## CuBiO3 (copper bismuth oxide), (100) surface slab, thickness ≈ 10 Å, indices referred to the ordered cell
hybrid DFT (HSE06) results
D(E) averaged from about 0.2 eV below to about 0.2 eV above EF: 0.304 states/eV per atom

## Ca-Sc-Ti-Pt compound CaScTiPt2 [I-4m2], (100) facet, t_film = 10.9 Å
rev-vdW-DF2 results
D(E) averaged from about 0.2 eV below to about 0.2 eV above EF: 1.087 states/eV per atom

## Sr-Ga compound Sr5Ga2 [C2/c], (001) facet, t_film = 12.1 Å
DFT-PBEsol results
D(E) averaged from about 0.2 eV below to about 0.2 eV above EF: 1.229 states/eV per atom

## D022 MoNi3(100) surface [I4/mmm], t_film = 5.3 Å
DFT-PBEsol results
D(E) averaged from about 0.2 eV below to about 0.2 eV above EF: 1.164 states/eV per atom

## CaPdAgSi2 (calcium palladium silver silicide) [I-4m2], (100) facet, t_film = 6.3 Å
HSEsol results
remark: doubtful
D(E) averaged from about 0.2 eV below to about 0.2 eV above EF: 0.441 states/eV per atom

## Fe-Rh-Pd-Zn compound FeRhPdZn [F-43m]
DFT (LDA) results
D(E) averaged from about 0.2 eV below to about 0.2 eV above EF: 0.934 states/eV per atom
average Fermi velocity: 2.170 10⁵ m/s
spin polarization near the Fermi level: -80.69 %
maximum atom-resolved spin moment: 3.072 μ_B

## Hf6GaSb2 (hafnium gallium antimonide) [P-62m]
r²SCAN-L results
D(E) averaged from about 0.2 eV below to about 0.2 eV above EF: 0.327 states/eV per atom

## Ti-Ru-Sn compound Ti3Ru2Sn3 [P-62m], (10-10) facet, t_film = 18.8 Å
DFT (r2SCAN) results
D(E) averaged from about 0.2 eV below to about 0.2 eV above EF: 0.573 states/eV per atom

## Mg-Pd-Zn compound Mg3PdZn [C2/m]
DFT (r2SCAN) results
D(E) averaged from about 0.2 eV below to about 0.2 eV above EF: 0.275 states/eV per atom

## Zr2IrP (zirconium iridium phosphide) [P2_1/m]
DFT (LDA) results
D(E) averaged from about 0.2 eV below to about 0.2 eV above EF: 0.730 states/eV per atom

## Ir-Zn compound IrZn8, (100) surface slab, around 8 Å thick, {110} surface in the parent cubic setting, substitutional Ag on the outermost Zn sites
HISS+SOC results
D(E) averaged from about 0.2 eV below to about 0.2 eV above EF: 0.262 states/eV per atom

## Mg-Pt-Ni-Al compound MgPtNiAl [F-43m], (110) facet, t_film = 17.0 Å
HSE03 results
D(E) averaged from about 0.2 eV below to about 0.2 eV above EF: 0.413 states/eV per atom

## SmCoSb2 (samarium cobalt antimonide) [P4/nmm]
HSE12s results
D(E) averaged from about 0.2 eV below to about 0.2 eV above EF: 0.322 states/eV per atom
spin polarization near the Fermi level: 32.05 %
maximum atom-resolved spin moment: 5.839 μ_B

## Sc2In2S [R-3m], (11-20) surface, 8.7 Å film
r²SCAN+SOC results
D(E) averaged from about 0.2 eV below to about 0.2 eV above EF: 0.676 states/eV per atom

## Sr-Pd-Ag compound Sr2PdAg, (110) surface slab, ≈13 Å thick, Ag → Cu substitution at the outermost Ag sites
DFT (LDA) results
remark: doubtful
D(E) averaged from about 0.2 eV below to about 0.2 eV above EF: 0.516 states/eV per atom

## NbNi2 [Cmcm], (100) surface, 7.8 Å film
DFT (LDA) results
D(E) averaged from about 0.2 eV below to about 0.2 eV above EF: 1.107 states/eV per atom